{"compound": "underdense amorphous InGaZnO4 of density 4.75 g/cm³", "system": "In atom (bonded to 4 O; to 5 O without the defect; 2.57 Å from the defect) at an O vacancy (charge 0; the missing O was bonded to 2 In, 1 Ga and 1 Zn; nearest metals Zn at 1.8 Å, Ga at 1.9 Å, In at 2.6 Å, In at 2.6 Å and Ga at 3.3 Å)", "method": "r2SCAN meta-GGA", "remark": "not checked against measurements; a learned potential made the glass; with the core hole its sign may differ", "initial-state In 1s binding energy relative to the average for indium in the defect-free film [eV]": 0.27, "defect-induced initial-state shift in the In 1s binding energy of the same atom [eV]": 0.28}
{"compound": "amorphous In-Ga-Zn oxide (In:Ga:Zn = 4:1:1)", "system": "In atom (with a share of the trapped electrons; neighbours O at 2.13, 2.18 and 2.21 Å; nearest metal In at 2.74 Å; 2.69 Å from the defect) at interstitial H (charge -1; as a hydroxyl; nearest metals Ga at 2.5 Å, In at 2.6 Å, In at 2.7 Å, Ga at 2.8 Å and In at 3.1 Å)", "method": "r2SCAN meta-GGA", "remark": "not checked against measurements; a learned potential made the glass; metals trap two of the electrons, and in HSE06 such forms are almost never as stable as charge +1; includes a lasting rearrangement of the glass; without the cell's charged background, about 0.2 eV higher per unit of positive charge; with the core hole its sign may differ", "initial-state In 1s binding energy relative to the average for indium in the defect-free film [eV]": 0.55, "defect-induced initial-state shift in the In 1s binding energy of the same atom [eV]": 0.70}
{"compound": "amorphous oxide with a metal composition of In:Ga:Zn = 3:2:1", "system": "In atom (neighbours O at 2.12, 2.15, 2.21 and 2.28 Å; H at 1.73 Å; nearest metal In at 3.28 Å; 1.73 Å from the defect) at interstitial H (charge -1; as H on metal; nearest metals In at 1.7 Å, Zn at 2.8 Å, In at 3.1 Å, Ga at 3.2 Å and Ga at 3.2 Å)", "method": "r2SCAN meta-GGA", "remark": "not checked against measurements; a learned potential made the glass; usually not the lowest form at this charge; without the cell's charged background, about 0.2 eV higher per unit of positive charge; with the core hole its sign may differ", "initial-state In 1s binding energy relative to the average for indium in the defect-free film [eV]": -0.33, "defect-induced initial-state shift in the In 1s binding energy of the same atom [eV]": -0.68}
{"compound": "amorphous oxide with a metal composition of In:Ga:Zn = 5:1:6", "system": "In atom (bonded to 5 O; to 4 O without the defect; 2.61 Å from the defect) at interstitial H (charge -1; as a hydroxyl; nearest metals Zn at 2.3 Å, Zn at 2.3 Å, Zn at 2.5 Å, In at 2.6 Å and Ga at 2.7 Å)", "method": "r2SCAN meta-GGA", "remark": "not checked against measurements; a learned potential made the glass; it may ionize in a larger cell; metals trap two of the electrons, and in HSE06 such forms are almost never as stable as charge +1; includes a lasting rearrangement of the glass; without the cell's charged background, about 0.2 eV higher per unit of positive charge; with the core hole its sign may differ", "initial-state In 1s binding energy relative to the average for indium in the defect-free film [eV]": -0.09, "defect-induced initial-state shift in the In 1s binding energy of the same atom [eV]": -0.17}